Simulation summary

Calculations on 3C-SiC [F-43m] (+3% biaxial strain in the (110) plane, other dimensions held) with DFT (PBEsol) yield an electron effective mass of 0.30 electron masses. As measured, unstrained SiC (zincblende, F-43m) has an electron mass of 0.31 m_e.